Crystal & Symmetry & Functional & Result & expt. \\
\hline
Zn$_2$GaSbO$_6$ & R3 & r2SCAN & computed bandgap energy 2.60 eV & - \\
Mg$_5$ScAl$_7$Si$_5$N$_{18}$ & P1 & r2SCAN, for one domain at 0 K & abs(d$_{33}$) 7.6 pC/N & - \\
Na3SbO3 & I-43m & DD-r2SCANH with spin-orbit coupling & DD-r²SCANH direct–fundamental gap difference E$_g$,dir − E$_g$ 0.04 eV & - \\
CsIrH$_3$ (cesium iridium hydride) & P6$_3$/mmc & r2SCAN & highest Γ-point phonon frequency without LO–TO splitting 1611 cm⁻¹; lowest optical phonon frequency 31 cm⁻¹; frequency of H vibrating in phase with its periodic images 1135 cm⁻¹ & - \\
IrCuBe2 & P4/mmm & PBEsol & ρ(300 K) for 8 nm × 8 nm wire 19.4 micro-ohm cm & - \\
Ba$_7$B$_{16}$O$_{31}$ & C2 & r2SCAN, of the electrons alone, at long wavelengths & optical anisotropy Δn 0.143 & - \\
Sr-Mg-Hg compound SrMgHg$_2$ & Fm-3m & r2SCAN & lowest Γ-point optical vibrational wavenumber 53 cm⁻¹; highest Γ-point phonon frequency without LO–TO splitting 150 cm⁻¹ & - \\
Ba3PtN & Cmcm & r2SCAN & magnetic moment per atom 0.14 Bohr magnetons per atom & - \\
BaBeS$_2$ (barium beryllium sulfide) & I-42d & r2SCAN & ρ$_{calc}$ 3.97 g/cm^3; decomposition energy (negative if stable) 133 meV/atom; cohesive energy (E$_{coh}$) 4.63 eV atom⁻¹ & - \\
ScRh3HgIn & P3m1 & r2SCAN & computed bandgap energy 0.00 eV & - \\
germanium disulphide & Ibam & r2SCAN+rVV10 & ρ$_{calc}$ 2.94 g/cm^3; decomposition energy (negative if stable) 39 meV/atom; cohesive energy (E$_{coh}$) 3.77 eV atom⁻¹ & GeS2 (orthorhombic, Fdd2): density = 3.01 g/cm³; GeS2 (phase not stated): cohesive energy = 3.63 eV per atom (heats of formation) \\
VMnGe (vanadium manganese germanide) & Pnma & r2SCAN & heat of formation -0.27 eV atom⁻¹ & - \\